| crystal | symmetry | theory | remark | calculated bandgap [eV] |
|---|---|---|---|---|
| Nd3Si2S8I | C2/c | HSE06 hybrid DFT | 4f levels left out | 3.5 |
| Fe₂S₃Tl | P2₁/m | HSE06 hybrid DFT | - | 2.3 |
| LiNa₃Te₆Th₂ | C2/m | HSE06 hybrid DFT | - | 2.2 |
| F₈InK₂Pu | I4̄m2 | r2SCAN meta-GGA | - | 1.0 |